{"formula": "hexagonal BN", "case": "complex of a boron vacancy and carbon replacing nitrogen", "xc": "HSE", "remark": "C_N–v_B(+1) can rearrange into a lower defect; C_N–v_B can rearrange into a lower defect", "total magnetic moment in charge state +1 [Bohr magnetons]": 1}
{"formula": "4H-SnS2", "sg": "P63mc, no. 186", "case": "sulfur vacancy, at (0, 0, 0.12) on Wyckoff site 2a, growth optimized to form this defect", "xc": "r2SCAN+rVV10 with HSE06 band edges", "remark": "further charges may be stable", "formation energy in the +2 charge state with the Fermi level at the valence band maximum [eV]": -1.01, "formation energy in the +1 charge state with the Fermi level at the valence band maximum [eV]": 0.21, "formation energy in the 0 charge state with the Fermi level at the valence band maximum [eV]": 1.55}